Crystal & Symmetry & Case & Theory & Remark & Result \\
\hline
standard-density a-SiO$_2$ network prepared by the bond-switch technique & - & one CO molecule, guest stationary in the most stable position of one cell, its centre 3.27 Å from the nearest atom of the empty glass, nearest guest–host pair C–O at 3.09 Å & r²SCAN+rVV10 & the glass is a bond-switching model & highest harmonic frequency from the guest-only partial Hessian 2180 cm^-1; ω$_{harm}$ of the guest (2nd highest mode, fixed host) 130 cm^-1; 3rd highest guest harmonic frequency in the frozen-host approximation 80 cm^-1; 4th highest harmonic frequency from the guest-only partial Hessian 70 cm^-1; 5th highest harmonic frequency from the guest-only partial Hessian 50 cm^-1; 6th highest harmonic frequency from the guest-only partial Hessian 40 cm^-1 \\
CuCl2(001) & - & reaction Cu(C2H5)* + Cl* + C2H6(g) → Cu(C2H5)2* + HCl(g) at a top Cu atom (originally bonded to 4 Cl), 1.67 nm² cell & r²SCAN+rVV10 & not checked against measurements; a lower magnetic state may exist; a state may be metastable; an electron also moves, which the equation doesn't show; its electronic state is in doubt & ligand uptake energy (negative = exothermic) 1.54 eV \\
rutile (O$_2$Ti) & - & Ti vacancy (V$_\text{Ti}$), charge -3, spin 1/2, about C1 symmetry, nucleus: O with 2 Ti at 1.98 to 1.99 Å, with the most spin & HSE06 & this charge is never the stable one & ¹⁷O isotropic hyperfine coupling constant -44.3 MHz; b(¹⁷O) in A∥ = a + 2b -127 MHz; C$_Q$(¹⁷O) -14.5 MHz; EFG asymmetry (V$_{xx}$ − V$_{yy}$)/V$_{zz}$ 0.37; net spin within the atom's Voronoi cell 0.869 electrons; s-orbital spin population in the atom's PAW sphere 0.012 electrons \\
MeSO3H adsorbed on Mo(110), with half a layer of O in threefold hollows (2×1) & - & molecular adsorbate, areal density 0.89 nm⁻² & rev-vdW-DF2 & at best metastable, as a reacted form is lower in r2SCAN+rVV10 & shortest bond from adsorbate O to surface Mo 2.24 Å \\
MoSi$_2$(112) surface reaction SiF$_3$CH$_3$* → SiF$_2$CH$_3$* + F* (tetragonal structure, Si-terminated slab, 14.5 at./nm² of preadsorbed F) & - & cell cross-section 1.24 nm^2 & RPBE//rev-vdW-DF2 & the surface itself rearranges; the layer rearranges into a higher form than its reference, and a lower one may exist; an adsorbed state may be short-lived; the layer has a lower arrangement that the search missed; counts from the reactant's rearranged layer; the top may be too high, as its layer is in a higher form than the reactant's; may include a further rebuilding of the surface & E$_a$,rev (from separately adsorbed products) 0.99 eV \\
amorphous 2:1:1 indium-gallium-zinc oxide & - & O atom (bonded to 3 In; 3.07 Å from the defect) at an O vacancy (charge 0; the missing O was bonded to 3 In and 1 Ga; nearest metals In at 1.8 Å, Ga at 1.9 Å, In at 2.6 Å, In at 3.4 Å and In at 3.6 Å) & HSE06 on r²SCAN geometries & such values missed their lab check; a learned potential made the glass & ¹⁷O quadrupole coupling constant (C_Q) 5.30 MHz \\
clean (100)-oriented TiN surface & - & surface Ti atom (bonded to 5 N, and to N of the adsorbate; 0.1 Å below the adsorbate-free surface's top heavy atom) beside intact adsorbed Hf(NMe2)4, coverage 0.86 × 10¹⁴ cm⁻² & PBEsol ΔSCF on r²SCAN+rVV10 geometries & its lab check passed, but had no case like this & XPS chemical shift of Ti 2p3/2 from the substrate component -0.11 eV \\
interstitial H in amorphous In-Ga-Zn oxide (In:Ga:Zn = 1:2:1) & - & 171-atom sample no. 4, Fermi level at the conduction band minimum, against ½H2 & DD-PBE0 & a learned potential made the glass; not checked against measurements; includes a lasting rearrangement of the glass & E$_{form}$ at the most stable site (OH beside 2 trapped e⁻, q = -1) 0.07 eV \\
ferroelectric o-phase (Pca21) Hf$_{0.5}$Zr$_{0.5}$O$_2$ (001) layer between two grounded Zr (0001) contacts & - & 8 cation planes thick, ordered alloy, hcp Zr strained to fit the film, abrupt single-domain model, polarization counted from cubic fluorite, at the interface that the polarization points away from & r²SCAN+rVV10 & not checked against measurements; the electrode is strained by up to 6.6%; an electrode reconstructed & interface distance d from the film's terminal cations to the electrode's first atomic layer 2.80 Å; interface-plane rumpling on the electrode side 1.20 Å; area-normalized Bader charge of the adjacent half-electrode 6.34 e/nm²; average net charge on the film's outermost oxygen atoms from Bader analysis -1.40 e; Δz$_{max}$ of the film's O beyond its outermost cations 1.76 Å \\
the first intermediate in the aqueous cleavage of the Si-Si bond of Si(OH)3-SiH2OH (a cluster model of silicon) by OH⁻ & - & 3 further explicit waters, etchant at 1 mol/L, associative path; at this point: adduct & ωB97M-V/SMD//B3LYP-D4 & - & Wiberg bond order (WBO) of the silicon–silicon bond to the leaving group 0.83; IAO charge on the central Si atom 1.51 e; partial charge on the leaving silicon from intrinsic atomic orbital analysis 0.67 e \\
Al(CH$_3$)I$_2$* → Al(CH$_3$)I* + I* on Al/Sc-terminated Al$_3$Sc(111) & - & - & r²SCAN+rVV10//rev-vdW-DF2 & this method puts whole depositions too far uphill & reaction energy relative to isolated adsorbed species, without coadsorbate interactions -0.20 eV \\
Al$_5$W & P6$_3$22 & r2SCAN lattice parameters and atomic positions & r²SCAN with spin–orbit coupling + Boltzmann transport with a constant mean free path & the same calculation in r2SCAN missed its lab check & single-band carrier concentration at 295 K from the absolute value of the mean R$_H$ 1.72 ×10²² cm⁻³; ratio of Hall mobility to mean free path (in nm) at 295 K 1.47 cm²/Vs \\
Si & Fd-3m & (211) surface, 18.9 Å slab, relaxed in the 1×1 cell, a cut that shares one atomic plane's atoms between the two sides, for the Si atom 0.57 Å below the outermost atom & r2SCAN & may depend on the slab's thickness; the slab may have begun to change phase, so it may depend on the thickness & vertical shift from the bulk lattice site (positive towards the vacuum) 0.17 Å; lateral atomic relaxation from the bulk-truncated position 0.61 Å; q$_{Bader}$ -0.04 e; closest Si–Si separation 2.36 Å \\
substitutionally doped 2H-WSe$_2$ (P63/mmc, As on Se, site fraction 6.25%, N_As = 2.0×10²¹ cm⁻³) & - & bulk layered structure, periodically repeated neutral impurities, r2SCAN+rVV10 lattice of the pure host, spin-orbit coupling not included & TASK on r²SCAN+rVV10 geometries & not checked against measurements & band velocity renormalization v/v$_{undoped}$ at the Fermi surface (corrected for Brillouin-zone folding) 1.03; Fermi-surface spectral weight of the unfolded band 85 %; As-projected weight of the band at E$_F$ 6.8 %; projection of the pristine host band onto the atom the dopant replaces, at the Fermi surface 1.5 % \\
MgPtSr & Pnma & geometry optimized at the r²SCAN level, axis convention b < a < c & LAK & - & average carrier speed at the Fermi level 6.78 ×10⁵ m/s \\
zincblende AsGa & F-43m & Ru incorporated on the Ga sublattice (Ru$_\text{Ga}$), total spin moment of 0 μB in the +1 charge state and 1 μB in the 0 charge state & HISS & such values missed their lab check & Franck–Condon relaxation energy in charge state +1 after a vertical transition from charge state 0 0.19 eV; S$_{HR}$ in charge state +1, from the geometry of charge state 0 12; accepting-mode phonon energy ħΩ for charge state +1, along the +1/0 configuration coordinate 15 meV; Franck–Condon relaxation energy in charge state 0 after a vertical transition from charge state +1 0.20 eV; S$_{HR}$ in charge state 0, from the geometry of charge state +1 13; accepting-mode phonon energy ħΩ for charge state 0, along the +1/0 configuration coordinate 15 meV \\
clean β-Si$_3$N$_4$(0001) surface & - & intact adsorbed AlMe3, coverage 0.67 × 10¹⁴ cm⁻² & r²SCAN on r²SCAN+rVV10 geometries & the surface is metastable, as it has a lower form; at best metastable, as a reacted form is lower & adsorption-induced vacuum level shift ΔE$_{vac}$ (relative to the surface without adsorbate) -1.10 eV \\
Ga$_2$O$_3$ (amorphous) & - & Ga atom (bonded to 5 O; 3.57 Å from the defect) at an O vacancy (charge 0; the missing O was bonded to 3 Ga; nearest metals Ga at 1.5 Å, Ga at 1.7 Å, Ga at 2.2 Å, Ga at 3.3 Å and Ga at 3.5 Å) & r2SCAN & such values missed their lab check; a learned potential made the glass & ⁷¹Ga quadrupole coupling C_Q (eQV_zz/h) 8.2 MHz; electric-field-gradient (EFG) asymmetry η 0.73 \\
HBr adsorbed on bare Ru(0001) & - & coverage 0.99 per nm², intact & r²SCAN+rVV10 & at best metastable, as a reacted form is lower in r2SCAN+rVV10 & Q$_{Bader}$(adsorbate), net 0.07 e; change in work function on adsorption (ΔΦ) -0.58 eV \\
gaseous In(OiPr)⁻ & - & doublet, anion of: isopropoxoindium & ωB97X-D3(BJ) & - & ZPVE 2.626 eV \\
amorphous SiCN:H dielectric whose H atomic fraction is 39% (represented by Si$_{36}$N$_{22}$C$_{28}$H$_{54}$) & - & reaction Si-CH3 + H2O → Si-OH + CH4 of one molecule with one Si-CH3 bond, one representative bond, d(Si–C) = 1.87 Å, attacked Si bound to 1 H + 3 C, leaving C to 3 H + 1 Si, angles to the bond at C = 105°, 113°, 114° & PBE0-D3(BJ) on r²SCAN+rVV10 geometries & not checked against measurements; the glass is a bond-switching model & reactant complex energy with respect to the isolated molecule and the empty glass -0.41 eV \\
O vacancy with added 2 H near the interface of amorphous SiO$_2$ on amorphous InGaZnO$_4$ (model 2) & - & z = 1.3 Å into amorphous InGaZnO$_4$, with z = 0 at interface 2 & r2SCAN & one site in one model; a lower structure may be missing; the passivant doesn't stay bonded at the defect; an unsure charge correction; not checked against measurements & ΔE of the passivation reaction with H$_2$ molecules as reference, E$_F$ = midgap of a-InGaZnO$_4$ (ΔE < 0 exothermic) -2.42 eV \\
gas-phase dissociative electron attachment e⁻ + SiH3(iPr) → SiH3⁻ + iPr & - & - & B2GP-PLYP-D3(BJ)//ωB97X-D3(BJ) & not checked against measurements & minimum energy thermochemically required for the reaction at 0 K 2.11 eV \\
process CH$_2$I(g) + e⁻ → CH$_2$(g) + I⁺(g) + 2e⁻ & - & - & ωB97M-V//ωB97X-D3(BJ) & not checked against measurements & minimum energy thermochemically required for the reaction at 0 K 13.06 eV \\